Computed values

## MoNOF₇ in P1
r2SCAN+rVV10 results
calculated electronic band gap: 3.18 eV

## NiSc₄N₄H in I4/mmm
r²SCAN results
volume: 10.6 Å³/atom

## Nd₄NiSi₃O₁₃ in P6₃, temperature: 300
r²SCAN results
remark: without scattering by spins
lattice thermal conductivity along the most conductive direction at room temperature (BTE, r2SCAN): 1.12 W/(m K)
mean κ_lat at room temperature with no phonon–isotope scattering (r2SCAN phonon BTE): 1.12 W/(m K)
a-axis lattice thermal conductivity at room temperature (r2SCAN, phonon BTE): 1.10 W/(m K)
κL along b at room temperature (r2SCAN, phonon BTE): 1.10 W/(m K)
κL,c(300 K) from DFT (r2SCAN) + phonon BTE: 1.12 W/(m K)

## Mn₄BeB₃(112) surface in Imm2
r²SCAN results
surface energy σ: 2.38 J/m²

## alpha-copper niobate
derived from displacements and Berry phases for the dielectric response (r2SCAN+U) results
lowest IR-active phonon frequency: 73 cm-1

## LaNF2 in Immm
r2SCANh results
electronic contribution to the dielectric constant: 2.37
frequency of the lowest Γ-point optical mode: 55 cm-1
maximum zone-center phonon frequency with LO-TO splitting: 1554 cm-1

## CuHg2GaTe4 in I-42m
r2SCAN+rVV10 results
formation energy from the elements: -0.23 eV atom⁻¹

## InAs₂Se₆(130) surface in C2/c
r2SCAN+rVV10 results
work function φ: 5.42 eV

## NiPt2O6 in C2/c, temperature: 300, grain: 50
r2SCAN+U results
maximum directional κL at room temperature from the r2SCAN+U phonon Boltzmann transport equation: 40.94 W/(m K)
average lattice thermal conductivity of the isotopically pure crystal at room temperature (BTE, r2SCAN+U): 37.62 W/(m K)
4-phonon to total scattering rate ratio τ_4ph⁻¹/τ_tot⁻¹ for heat-carrying modes (phonon BTE, r2SCAN+U, 300 K): 2.0 %
phonon mean free path at 50% cumulative lattice thermal conductivity at room temperature (BTE, r2SCAN+U): 298.2 nm
r2SCAN+U phonon thermal conductivity in the a direction at room temperature from Boltzmann transport theory: 40.56 W/(m K)
lattice thermal conductivity along the b axis at room temperature (BTE, r2SCAN+U): 31.38 W/(m K)

## TlTe₃(100) surface in Im3̄m
r2SCAN+rVV10 results
surface energy σ: 0.18 J/m²

## Sc₂Zr₃N₆(021) surface in C2/m
r²SCAN results
surface energy σ: 1.46 J/m²

## Rb₂BeSnTe₄ in Fddd
r2SCAN+rVV10 results
magnetization M: 0.00 μ_B/atom

## La₃ZnN₂ in P6₃/mmc
r²SCAN results
ρ: 6.39 g/cm3
energy relative to competing phases: 100 meV per atom
cohesive energy: 4.85 eV atom⁻¹
total DOS at the Fermi energy: 0.35 per eV per atom

## Ge₃SbO₈ in Immm
r²SCAN results
magnetization M: 0.00 μ_B/atom

## Hf₄C₃ in C2/m, spin-orbit: if heavy
the Boltzmann equation for a metal (r2SCAN, scaled by Ziman's formula, with PBEsol's spin-orbit correction) results
ρph(77 K) from Ziman's formula (r2SCAN, with any SOC correction): 2.25 micro-ohm cm

## MgRhIn₂ in Fm3̄m
r²SCAN results
average interband ε2 from 800 to 2500 nm: 17.4
average C_abs/V of a small sphere in water (λ = 700–1350 nm): 7.3 μm² per μm³
average C_abs/V of a small sphere in water (λ = 400–700 nm): 18.4 μm² per μm³

## InSbS₃ in P2₁/m
optB86b-vdW results
volume: 25.9 Å³/atom

## BaScO3 in Pm-3m
r²SCAN results
calculated electronic band gap: 0.00 eV

## Ca₂Fe₃Sb(PO₄)₆(011̄2) surface in R3
r2SCAN+U results
remark: may be polar
surface energy σ: 0.89 J/m²

## KDy₂CuO₄ in P3̄m1
r2SCAN+U results
remark: 4f moments left out
magnetization M: 0.00 μ_B/atom

## Ga3Al6Sb5As4 in C2
r2SCAN+rVV10 results
formation energy from the elements: -0.36 eV atom⁻¹

## Rb3ReO5 in P-1, gap: HSE06, wavelength: 589, thickness: 500
r2SCAN with independent particles and HSE06's gap, where absorption reaches 1 per μm results
optical absorption edge taken at α = 1 μm⁻¹: 4.49 eV

## ScZr in R3̄m
r2SCAN+D4 results
formation energy from the elements: 0.06 eV atom⁻¹

## LiIn₂S₄ in Fd3̄m
r²SCAN results
volume: 22.0 Å³/atom